Formula & Space group & Functional & Volume [Å³ per atom] \\
\hline
Mg3AgGa2 & P4/mmm, #123 & r2SCAN meta-GGA & 18.4 \\
Li2CaCeS4 & P2/m, #10 & r2SCAN meta-GGA & 21.0 \\
Ba2YMn3O8 & P4/mmm, #123 & r2SCAN+U & 12.8 \\
KCuCm2Se4 & Cmcm, #63 & r2SCAN+rVV10 & 26.3 \\
Ba6PtCu & R-3, #148 & r2SCAN meta-GGA & 51.6 \\
InMo6Se4S4 & P1, #1 & r2SCAN meta-GGA & 20.1 \\
V6WGe & Amm2, #38 & r2SCAN meta-GGA & 13.6 \\
ScTa4B6 & Cmmm, #65 & r2SCAN meta-GGA & 10.8 \\
Fe2Co2NiIrGa2 & P-4m2, #115 & r2SCAN meta-GGA & 12.3 \\
FrVS3 & P-1 & r2SCAN+rVV10 & 27.9 \\
CsGd2CuTeS3 & Cmcm, #63 & r2SCAN+rVV10 & 26.6 \\
Zr3Ga & Pm-3n & r2SCAN meta-GGA & 20.8 \\
Mg2ZnNiO4 & P2/m, #10 & r2SCAN+U & 9.4 \\
NiNTe & Immm, #71 & r2SCAN+rVV10 & 20.9 \\
Y2CoPtO6 & P21/c, #14 & r2SCAN+U & 11.6 \\
HfIr2Si2 & I4/mmm & r2SCAN meta-GGA & 15.3 \\
Sc3Pd2Pt & P4/mmm, #123 & r2SCAN meta-GGA & 17.8 \\
double half-Heusler Ti2FeNiSb2 & - & r2SCAN meta-GGA & 16.9 \\
PdIn3 & Cmcm, #63 & r2SCAN meta-GGA & 21.7 \\
SnCl2F2 & P-1, #2 & r2SCAN+rVV10 & 22.1 \\
K4Na2BiP & P-6m2, #187 & r2SCAN+rVV10 & 34.2 \\
NaCaNpBr6 & P-31c, #163 & r2SCAN+U & 34.2 \\
CaBeF4 & I41/a, #88 & r2SCAN meta-GGA & 10.8 \\
ordered TiIn0.2Al0.8 & P4/mmm, #123 & r2SCAN meta-GGA & 16.6 \\